Computed values

With r²SCAN, we obtain for ordered Sc0.125Al0.875N (Cm, #8) a root-mean-square displacement of Sc along one axis at 0 K of 0.039 Å, a root-mean-square displacement of Al along one axis at 0 K of 0.042 Å and a root-mean-square displacement of N along one axis at 0 K of 0.049 Å.
With r2SCAN+U, we obtain for F5 Fe6 O7 (C2, #5) a root-mean-square displacement of Fe along one axis at 0 K of 0.039 Å, a root-mean-square displacement of O along one axis at 0 K of 0.056 Å and a root-mean-square displacement of F along one axis at 0 K of 0.060 Å.
With r²SCAN, we obtain for BaGa2B2O7 (Cmcm) a root-mean-square displacement of Ba along one axis at 0 K of 0.038 Å, a root-mean-square displacement of Ga along one axis at 0 K of 0.038 Å, a root-mean-square displacement of B along one axis at 0 K of 0.054 Å and a root-mean-square displacement of O along one axis at 0 K of 0.059 Å.
With r²SCAN, we obtain for V2Fe3Ge2 (R3m) a root-mean-square displacement of V along one axis at 0 K of 0.038 Å, a root-mean-square displacement of Fe along one axis at 0 K of 0.035 Å and a root-mean-square displacement of Ge along one axis at 0 K of 0.035 Å.
With r²SCAN, we obtain for Dy1 Nb1 O4 (C2/c, #15) a root-mean-square displacement of Dy along one axis at 0 K of 0.030 Å, a root-mean-square displacement of Nb along one axis at 0 K of 0.032 Å and a root-mean-square displacement of O along one axis at 0 K of 0.056 Å.
Calculations on Co3 O8 Te1 (R-3m, #166) with r2SCAN+U+rVV10 yield a root-mean-square displacement of Co along one axis at 0 K of 0.034 Å, a root-mean-square displacement of Te along one axis at 0 K of 0.030 Å and a root-mean-square displacement of O along one axis at 0 K of 0.050 Å.
With r²SCAN, we obtain for Ca3 O5 Si1 (P63mc, #186) a root-mean-square displacement of Ca along one axis at 0 K of 0.046 Å, a root-mean-square displacement of Si along one axis at 0 K of 0.042 Å and a root-mean-square displacement of O along one axis at 0 K of 0.059 Å.
With r²SCAN, we obtain for Cs1 H1 O4 Se1 (P21/c, #14) a root-mean-square displacement of Cs along one axis at 0 K of 0.051 Å, a root-mean-square displacement of H along one axis at 0 K of 0.130 Å, a root-mean-square displacement of Se along one axis at 0 K of 0.047 Å and a root-mean-square displacement of O along one axis at 0 K of 0.080 Å.
With r²SCAN, we obtain for MgAgAs-type ErPtSb a root-mean-square displacement of Er along one axis at 0 K of 0.031 Å, a root-mean-square displacement of Pt along one axis at 0 K of 0.032 Å and a root-mean-square displacement of Sb along one axis at 0 K of 0.033 Å.
Calculations on Ba1 Pt1 Sn3 (I4mm, #107) with r²SCAN yield a root-mean-square displacement of Ba along one axis at 0 K of 0.041 Å, a root-mean-square displacement of Pt along one axis at 0 K of 0.034 Å and a root-mean-square displacement of Sn along one axis at 0 K of 0.039 Å.
With r²SCAN, we obtain for W2CoB2 (Immm) a root-mean-square displacement of W along one axis at 0 K of 0.024 Å, a root-mean-square displacement of Co along one axis at 0 K of 0.035 Å and a root-mean-square displacement of B along one axis at 0 K of 0.054 Å.
With r²SCAN, we obtain for B6 Ba2 Cd1 O12 (R-3, #148) a root-mean-square displacement of Ba along one axis at 0 K of 0.038 Å, a root-mean-square displacement of Cd along one axis at 0 K of 0.038 Å, a root-mean-square displacement of B along one axis at 0 K of 0.056 Å and a root-mean-square displacement of O along one axis at 0 K of 0.063 Å.
With r²SCAN, we obtain for alpha2-Ti3Al a root-mean-square displacement of Ti along one axis at 0 K of 0.043 Å and a root-mean-square displacement of Al along one axis at 0 K of 0.049 Å.
Calculations on SrP2O6 (P21/c) with r²SCAN yield a root-mean-square displacement of Sr along one axis at 0 K of 0.043 Å, a root-mean-square displacement of P along one axis at 0 K of 0.044 Å and a root-mean-square displacement of O along one axis at 0 K of 0.063 Å.
Calculations on As1 Fe1 P1 (Pmn21, #31) with r²SCAN yield a root-mean-square displacement of Fe along one axis at 0 K of 0.034 Å, a root-mean-square displacement of As along one axis at 0 K of 0.034 Å and a root-mean-square displacement of P along one axis at 0 K of 0.042 Å.
Calculations on Ca1 Ga2 O4 (Fd-3m, #227) with r²SCAN yield a root-mean-square displacement of Ca along one axis at 0 K of 0.045 Å, a root-mean-square displacement of Ga along one axis at 0 K of 0.038 Å and a root-mean-square displacement of O along one axis at 0 K of 0.056 Å.
Calculations on B1 Cl1 Cu1 H4 O4 (P4/n, #85) with r²SCAN yield a root-mean-square displacement of Cu along one axis at 0 K of 0.045 Å, a root-mean-square displacement of H along one axis at 0 K of 0.137 Å, a root-mean-square displacement of B along one axis at 0 K of 0.055 Å, a root-mean-square displacement of O along one axis at 0 K of 0.060 Å and a root-mean-square displacement of Cl along one axis at 0 K of 0.063 Å.
With r2SCAN+rVV10, we obtain for Cl1 O3 Pb1 V1 (Pnma, #62) a root-mean-square displacement of Pb along one axis at 0 K of 0.040 Å, a root-mean-square displacement of V along one axis at 0 K of 0.041 Å, a root-mean-square displacement of O along one axis at 0 K of 0.062 Å and a root-mean-square displacement of Cl along one axis at 0 K of 0.057 Å.
With r²SCAN, we obtain for Al2 Co1 Y1 (Cmcm, #63) a root-mean-square displacement of Y along one axis at 0 K of 0.040 Å, a root-mean-square displacement of Co along one axis at 0 K of 0.042 Å and a root-mean-square displacement of Al along one axis at 0 K of 0.052 Å.
Calculations on Cr4 Fe1 Mg1 O8 (Cm, #8) with r2SCAN+U yield a root-mean-square displacement of Mg along one axis at 0 K of 0.048 Å, a root-mean-square displacement of Fe along one axis at 0 K of 0.044 Å, a root-mean-square displacement of Cr along one axis at 0 K of 0.036 Å and a root-mean-square displacement of O along one axis at 0 K of 0.050 Å.
With r²SCAN, we obtain for BaSrF4 (P4/mmm) a root-mean-square displacement of Ba along one axis at 0 K of 0.036 Å, a root-mean-square displacement of Sr along one axis at 0 K of 0.040 Å and a root-mean-square displacement of F along one axis at 0 K of 0.065 Å.
Calculations on Bi1 Ca3 Cl3 O3 (Pnma, #62) with r²SCAN yield a root-mean-square displacement of Ca along one axis at 0 K of 0.054 Å, a root-mean-square displacement of Bi along one axis at 0 K of 0.033 Å, a root-mean-square displacement of O along one axis at 0 K of 0.059 Å and a root-mean-square displacement of Cl along one axis at 0 K of 0.064 Å.
Calculations on HgCd3Te4 (P-4m2) with r2SCAN+rVV10 yield a root-mean-square displacement of Hg along one axis at 0 K of 0.049 Å, a root-mean-square displacement of Cd along one axis at 0 K of 0.049 Å and a root-mean-square displacement of Te along one axis at 0 K of 0.043 Å.
Calculations on ordered CrTeBr0.5Cl0.5 (Pmm2, #25) with r2SCAN+rVV10 yield a root-mean-square displacement of Cr along one axis at 0 K of 0.045 Å, a root-mean-square displacement of Te along one axis at 0 K of 0.037 Å, a root-mean-square displacement of Br along one axis at 0 K of 0.049 Å and a root-mean-square displacement of Cl along one axis at 0 K of 0.059 Å.
With r2SCAN+U, we obtain for ZnMnTi2O6 (R3) a root-mean-square displacement of Zn along one axis at 0 K of 0.043 Å, a root-mean-square displacement of Mn along one axis at 0 K of 0.043 Å, a root-mean-square displacement of Ti along one axis at 0 K of 0.039 Å and a root-mean-square displacement of O along one axis at 0 K of 0.054 Å.
With r2SCAN+U, we obtain for Mn1 O4 V1 (Imma, #74) a root-mean-square displacement of Mn along one axis at 0 K of 0.039 Å, a root-mean-square displacement of V along one axis at 0 K of 0.037 Å and a root-mean-square displacement of O along one axis at 0 K of 0.055 Å.
With r²SCAN, we obtain for Ca2 O4 Pt1 (Cmmm, #65) a root-mean-square displacement of Ca along one axis at 0 K of 0.047 Å, a root-mean-square displacement of Pt along one axis at 0 K of 0.026 Å and a root-mean-square displacement of O along one axis at 0 K of 0.053 Å.
Calculations on ordered CuIn0.5Ga0.5Te2 (I-42m, #121) with r2SCAN+rVV10 yield a root-mean-square displacement of Cu along one axis at 0 K of 0.052 Å, a root-mean-square displacement of In along one axis at 0 K of 0.042 Å, a root-mean-square displacement of Ga along one axis at 0 K of 0.045 Å and a root-mean-square displacement of Te along one axis at 0 K of 0.039 Å.
Calculations on K2CoS2 (Ibam) with r2SCAN+rVV10 yield a root-mean-square displacement of K along one axis at 0 K of 0.064 Å, a root-mean-square displacement of Co along one axis at 0 K of 0.049 Å and a root-mean-square displacement of S along one axis at 0 K of 0.059 Å.
Calculations on Tb2O2S (P-3m1) with r²SCAN yield a root-mean-square displacement of Tb along one axis at 0 K of 0.030 Å, a root-mean-square displacement of O along one axis at 0 K of 0.053 Å and a root-mean-square displacement of S along one axis at 0 K of 0.048 Å.
Calculations on Cs1 Fe1 S2 (Immm, #71) with r2SCAN+rVV10 yield a root-mean-square displacement of Cs along one axis at 0 K of 0.051 Å, a root-mean-square displacement of Fe along one axis at 0 K of 0.049 Å and a root-mean-square displacement of S along one axis at 0 K of 0.062 Å.
With r2SCAN+U+rVV10, we obtain for (VO)2F4·3H2O (C2/c, #15) a root-mean-square displacement of V along one axis at 0 K of 0.042 Å, a root-mean-square displacement of O along one axis at 0 K of 0.070 Å, a root-mean-square displacement of H along one axis at 0 K of 0.140 Å and a root-mean-square displacement of F along one axis at 0 K of 0.063 Å.